HSE06 run on α-Al2O3, Ca substitutional on Al neighboring a Zn substitutional on Al, charge -1, spin 1/2, about C1 symmetry, nucleus: O with 3 Al at 1.85 to 1.97 Å, with the most spin finished: net p spin on the atom (in its PAW sphere) = 0.421 electrons
HSE06 run on monoclinic ZrO2, Bi substitutional on Zr, charge 0, spin 1/2, about C1 symmetry, nucleus: O with 2 Zr at 2.07 to 2.09 Å and 1 Bi at 2.20 Å, 2.2 Å from the atom with the most spin (remark: this charge is never the stable one) finished: net p spin on the atom (in its PAW sphere) = 0.066 electrons
HSE06 run on zircon-type HfSiO4, Sc substitutional on Hf, charge +1, spin 1, about C1 symmetry, nucleus: O with 1 Si at 1.67 Å, 1 Hf at 2.15 Å and 1 Sc at 2.77 Å, 2.87 Å from the atom with the most spin (remark: a lower, rearranged state exists) finished: net p spin on the atom (in its PAW sphere) = 0.543 electrons
HSE06 run on alpha-quartz SiO2 (space group P3_221, trigonal), Sn substitutional on Si neighboring Na at an interstitial site, charge 0, spin 1/2, about C1 symmetry, nucleus: O with 1 Si at 1.59 Å, 1 Sn at 2.03 Å and 1 Na at 2.19 Å, 2.03 Å from the atom with the most spin finished: net p spin on the atom (in its PAW sphere) = 0.019 electrons
HSE06 run on beta-Ga2O3 (space group C2/m), Pt on Ga's site, charge 0, spin 1/2, on the Ga site with 6 O at a mean 2.00 Å, about C1 symmetry, nucleus: O with 2 Ga at 1.84 to 1.95 Å and 1 Pt at 2.02 Å, 2.02 Å from the atom with the most spin finished: net p spin on the atom (in its PAW sphere) = 0.010 electrons
HSE06 run on baddeleyite-type HfO2, Lu substitutional on Hf neighboring a Nb substitutional on Hf, charge +1, spin 1/2, about C1 symmetry, nucleus: O with 2 Hf at 2.14 to 2.16 Å and 1 Lu at 2.33 Å, with the most spin finished: net p spin on the atom (in its PAW sphere) = 0.642 electrons